{"compound": "Co5FeTi7", "space_group": "Cm", "method": "r2SCAN", "remark": "doubtful", "volume per atom [Å³/atom]": 13.5}
{"compound": "Ba4TeSe3", "space_group": "Im-3m", "method": "MS-PBEl", "volume per atom [Å³/atom]": 33.9}
{"compound": "Pt2Ni2Rh3", "space_group": "Cmcm", "method": "PET-OMat-S (machine-learned potential)", "volume per atom [Å³/atom]": 13.7}
{"compound": "CoIrSrB2", "space_group": "I-4m2", "method": "PBEsol", "volume per atom [Å³/atom]": 14.7}
{"compound": "Hf4NbC2N3", "space_group": "Cm", "method": "r²SCAN+D3(BJ)", "volume per atom [Å³/atom]": 11.7}
{"compound": "Au10IrAg", "space_group": "P-1", "method": "SevenNet-0 (machine-learned potential)", "volume per atom [Å³/atom]": 17.8}
{"compound": "Ni9Ti2Zr", "space_group": "R-3m", "method": "r2SCAN", "volume per atom [Å³/atom]": 11.9}
{"compound": "HfSe2I2", "space_group": "P-1", "method": "rev-vdW-DF2", "volume per atom [Å³/atom]": 31.5}
{"compound": "TiZr2Se6", "space_group": "P-31m", "method": "rVV10", "volume per atom [Å³/atom]": 24.9}
{"compound": "AlPtCoTi", "space_group": "I-4m2", "method": "HISS", "volume per atom [Å³/atom]": 13.4}
{"compound": "Ta2NbSi2", "space_group": "P4/mbm", "method": "r2SCAN", "volume per atom [Å³/atom]": 15.7}
{"compound": "Ga2MgAg2Y2", "space_group": "C2/m", "method": "r2SCAN", "volume per atom [Å³/atom]": 21.2}
{"compound": "Ba2Sr2PdAu3", "space_group": "Pmm2", "method": "PBEsol", "volume per atom [Å³/atom]": 29.6}
{"compound": "Ni4MnSi2Ge4", "space_group": "I-42m", "method": "PBEsol", "volume per atom [Å³/atom]": 14.1}
{"compound": "InScZn2K2Cl12", "space_group": "C2", "method": "r2SCAN", "volume per atom [Å³/atom]": 27.6}
{"compound": "AlB2P2As", "space_group": "I-4m2", "method": "r2SCAN", "volume per atom [Å³/atom]": 15.1}
{"compound": "Pd8Zr", "space_group": "Immm", "method": "PET-MAD-S 1.6 (machine-learned potential)", "volume per atom [Å³/atom]": 15.6}
{"compound": "aluminium monoselenide", "space_group": "Cm", "method": "vdW-DF2", "volume per atom [Å³/atom]": 27.5}
{"compound": "V8TiZr3N4", "space_group": "I4mm", "method": "PET-OMat-S (machine-learned potential)", "volume per atom [Å³/atom]": 12.9}
{"compound": "Sc3Cu2In", "space_group": "P4/mmm", "method": "PBEsol", "volume per atom [Å³/atom]": 18.2}
{"compound": "GaTi2Ge3", "space_group": "Pm", "method": "r2SCAN", "volume per atom [Å³/atom]": 15.9}
{"compound": "Ti4SiBi2", "space_group": "I4/mcm", "method": "PBEsol", "volume per atom [Å³/atom]": 18.8}
{"compound": "Al10Ni3CoTi2", "space_group": "Amm2", "method": "HSE12s", "volume per atom [Å³/atom]": 13.5}
{"compound": "TiZr3As4", "space_group": "P3m1", "method": "MACE-MPA-0 (machine-learned potential)", "volume per atom [Å³/atom]": 19.8}